MACE-MPA-0 (machine-learned potential) predicts that a sheet of HAlO2 (+1.2% uniaxial strain in its plane, at right angles to a shortest lattice vector) has an energy relative to the unstrained structure of 0.818 meV atom⁻¹ and a uniaxial membrane stress (negative in compression) of 1.612 N/m.

GFN1-xTB (tight binding) predicts that MoWSSe3 in P3m1, No. 156 (+1% biaxial strain in the (0001) plane) has an energy relative to the unstrained structure of 2.173 meV atom⁻¹ and a ⟨σ∥⟩ (tension positive) of 1.805 GPa.

PET-OMat-S (machine-learned potential) predicts that Mn4MgS6 in R-3, No. 148 (-2.4% biaxial strain in the (0001) plane) has an energy relative to the unstrained structure of 4.622 meV atom⁻¹ and a ⟨σ∥⟩ (tension positive) of -1.295 GPa.

CHGNet 0.3.0 (machine-learned potential) predicts that perovskite rubidium manganese fluoride in Pm-3m, No. 221 (+1% biaxial strain in the (001) plane) has an energy relative to the unstrained structure of 1.146 meV atom⁻¹ and a ⟨σ∥⟩ (tension positive) of 1.079 GPa.

MACE-MPA-0 (machine-learned potential) predicts that a two-dimensional (2D) nanosheet of NbVS4 (+1% uniaxial strain along a shortest lattice vector) has an energy relative to the unstrained structure of 0.918 meV atom⁻¹ and a uniaxial membrane stress (negative in compression) of 0.954 N/m.

DFT-PBE gives ordered LiCl0.5Br0.5 in R-3m, No. 166 (+2.25% shear strain between [1-100] and [0001]) an energy relative to the unstrained structure of 0.482 meV atom⁻¹ and a tangential stress of 0.360 GPa.

SevenNet-0+D3(BJ) (machine-learned potential) gives TiHfSr2O6 in Fm-3m, No. 225 (-3.6% uniaxial strain along [001], other dimensions held) an energy relative to the unstrained structure of 19.52 meV atom⁻¹ and a tension-positive uniaxial stress of -14.30 GPa.

MACE-MPA-0 (machine-learned potential) predicts that AlNi2Sb in P4mm, No. 99 (+3% biaxial strain in the (100) plane, other dimensions held) has an energy relative to the unstrained structure of 16.58 meV atom⁻¹ and a ⟨σ∥⟩ (tension positive) of 5.554 GPa.

MACE-MPA-0 (machine-learned potential) predicts that Si3CO8 in C2, No. 5 (-1.5% biaxial strain in the (001) plane) has an energy relative to the unstrained structure of 1.826 meV atom⁻¹ and a ⟨σ∥⟩ (tension positive) of -1.622 GPa.

DFT-r2SCAN predicts that YSc2In2N5 in Imm2 (+1% biaxial strain in the (001) plane) has an energy relative to the unstrained structure of 3.152 meV atom⁻¹ and a ⟨σ∥⟩ (tension positive) of 3.966 GPa.

PET-OMat-S (machine-learned potential) predicts that Al2TlKF8 in Cmmm, No. 65 (+1% biaxial strain in the (001) plane) has an energy relative to the unstrained structure of 0.891 meV atom⁻¹ and a ⟨σ∥⟩ (tension positive) of 0.983 GPa.

PET-MAD-S 1.6 (machine-learned potential) predicts that AuCs2F4 in I4/mmm, No. 139 (-1.2% biaxial strain in the (001) plane) has an energy relative to the unstrained structure of 1.048 meV atom⁻¹ and a ⟨σ∥⟩ (tension positive) of -0.625 GPa.

MACE-MPA-0 (machine-learned potential) gives zirconium silicon sulfide (ZrSiS) in P4/nmm, No. 129 (-0.5% biaxial strain in the (001) plane) an energy relative to the unstrained structure of 0.972 meV atom⁻¹ and a ⟨σ∥⟩ (tension positive) of -1.847 GPa.

DFT-PBE predicts that KLiH2O2 in Pm (-2% biaxial strain in the (100) plane) has an energy relative to the unstrained structure of 1.727 meV atom⁻¹ and a ⟨σ∥⟩ (tension positive) of -0.819 GPa.

MACE-MPA-0 (machine-learned potential) gives NbMoCo4 in F-43m (+3% uniaxial strain along [111]) an energy relative to the unstrained structure of 5.184 meV atom⁻¹ and a tension-positive uniaxial stress of 4.292 GPa.

SevenNet-l3i5 (machine-learned potential) gives ordered NiGe0.25Si0.75 in Pm, No. 6 (-1.2% biaxial strain in the (010) plane) an energy relative to the unstrained structure of 1.229 meV atom⁻¹ and a ⟨σ∥⟩ (tension positive) of -1.345 GPa.

SevenNet-0 (machine-learned potential) gives GaFe2Sb in P2_1, No. 4 (-1.6% biaxial strain in the (001) plane) an energy relative to the unstrained structure of 3.215 meV atom⁻¹ and a ⟨σ∥⟩ (tension positive) of -2.299 GPa.

MACE-MPA-0 (machine-learned potential) gives Zn4HfLa2Ca in R-3m, No. 166 (+2% uniaxial strain along [0001]) an energy relative to the unstrained structure of 2.145 meV atom⁻¹ and a tension-positive uniaxial stress of 1.406 GPa.

rev-vdW-DF2 predicts that CdGeSb2Te5 in P3m1, No. 156 (-2.25% biaxial strain in the (0001) plane) has an energy relative to the unstrained structure of 6.679 meV atom⁻¹ and a ⟨σ∥⟩ (tension positive) of -1.553 GPa.

DFT-PBEsol gives Al2GaPAs2 in P3m1, No. 156 (-3.6% biaxial strain in the (0001) plane, other dimensions held) an energy relative to the unstrained structure of 36.61 meV atom⁻¹ and a ⟨σ∥⟩ (tension positive) of -7.984 GPa.

DFT-PBE gives AlInSc2N4 in C2/m, No. 12 (+0.8% uniaxial strain along [100]) an energy relative to the unstrained structure of 0.705 meV atom⁻¹ and a tension-positive uniaxial stress of 2.700 GPa.

GFN1-xTB (tight binding) gives ordered AlP0.5As0.5 in P-4m2, No. 115 (-1% uniaxial strain along [110]) an energy relative to the unstrained structure of 0.387 meV atom⁻¹ and a tension-positive uniaxial stress of -0.564 GPa.

MACE-MPA-0 (machine-learned potential) predicts that Hg4SeTe3 in R3m (-3% biaxial strain in the (0001) plane) has an energy relative to the unstrained structure of 14.92 meV atom⁻¹ and a ⟨σ∥⟩ (tension positive) of -2.293 GPa.

SevenNet-0 (machine-learned potential) gives VRuO4 in Cmmm, No. 65 (-1% biaxial strain in the (001) plane) (remark: doubtful: it relaxed to a cell whose proportions differ from the given one's by over 8%) an energy relative to the unstrained structure of 1.414 meV atom⁻¹ and a ⟨σ∥⟩ (tension positive) of -2.181 GPa.